Computed values

Compound	Space group	Case	Theory	Remark	Result
Bi3SbTe6	R-3m	Ge_Te center, at the 6c lattice site of an ordered alloy, surrounded by 3 bismuth atoms averaging 3.07 Å from the site	r2SCAN+rVV10 with HSE06 band edges	unreliable, as a larger cell changes the relaxation energy greatly; this method missed its lab check on levels	Franck-Condon shift d_FC for capture of a hole by a center of charge +3 0.18 eV
A-type La2O3	-	N_O center, charge +4, at a 4-fold site of O, C1 but nearly Cs symmetry, local vibrational mode: the highest of 3	DFT (r2SCAN)	-	mode kinetic energy fraction on the defect N 0.58; normalized kinetic energy distribution (KED) weight in the mode for a neighboring O atom 1.36 Å away from the defect's N 0.26; normalized kinetic energy distribution (KED) weight in the mode for a neighboring O atom 1.37 Å away from the defect's N 0.16; angle between the c axis and the displacement of the defect N atom 22 °
NiF2(110) surface	-	reaction Ni(NH3)2* + 2 F* → Ni vacancy + NiF2(NH3)2(g) at a top Ni atom (originally bonded to 5 F), surface area of 1.20 nm² per cell	rev-vdW-DF2//r2SCAN+rVV10	not checked against measurements; a structure isn't fully relaxed; another spin state is close in energy; its electronic state is in doubt	etch product desorption energy 3.42 eV
amorphous In-Ga oxide (In:Ga = 1:2)	-	O atom (bonded to 1 In and 2 Ga at 1.84 to 2.22 Å), defect-free, quenched sample 6	HSE06 on r2SCAN geometries	such values missed their lab check; a learned potential made the glass	¹⁷O quadrupolar coupling constant C_Q 4.89 MHz
amorphous Ga-Zn mixed oxide with a molar Ga-to-Zn ratio of 1:2	-	O atom (bonded to 1 Ga and 2 Zn; 3.70 Å from the defect) at an O vacancy holding one H (charge +1; as H on metal; the missing O was bonded to 2 Ga and 1 Zn; nearest metals Zn at 1.9 Å, Ga at 2.0 Å, Ga at 2.4 Å, Zn at 3.2 Å and Ga at 3.3 Å)	DFT (r2SCAN)	such values missed their lab check; a learned potential made the glass	¹⁷O quadrupolar coupling constant C_Q 5.20 MHz; EFG asymmetry parameter η 0.33
wurtzite GaN	P63mc	Ru on Ga's site, charge -1, spin 2, about Cs symmetry, nucleus: Ga with 4 N at 1.90 to 1.97 Å, 3.16 Å from the atom with the most spin, mean of 2 alike	DD-PBE0 on HSE06 geometries	the ground state is unsure	⁶⁹Ga quadrupolar coupling constant C_Q -12.6 MHz; spin-up minus spin-down electron count in the atom's Voronoi cell 0.011 electrons
amorphous 5:1:6 indium-gallium-zinc oxide	-	Zn atom (bonded to 4 O and 1 H; to 4 O without the defect; 1.77 Å from the defect) at two interstitial H from a split H2 (charge 0; as one H on metal and a hydroxyl; the metals nearest to either H are Zn at 1.7 Å, Zn at 1.8 Å, In at 2.7 Å, Zn at 2.7 Å and Zn at 2.7 Å)	HSE06 on r2SCAN geometries	such values missed their lab check; a learned potential made the glass; the sign means little, as η is near 1	⁶⁷Zn NMR quadrupolar coupling parameter C_Q 7.2 MHz
gas-phase dissociative electron attachment e⁻ + MnCp(CO)(PF3) → MnCp(CO) + PF3⁻	-	-	ωB97M-V//ωB97X-D3(BJ)	not checked against measurements; a ground state's spin is unsure	0 K thermochemical threshold energy 1.21 eV